According to rev-vdW-DF2, ordered GeS₀.₅Se₀.₅ in P4/mmm has a volumetric mass density of 5.019 g/cc, a nearest-neighbor distance averaged over all atoms of 2.768 Å, a lattice parameter a of 3.914 Å, a c of 5.535 Å and a shortest Ge–X distance (X any atom) of 2.768 Å.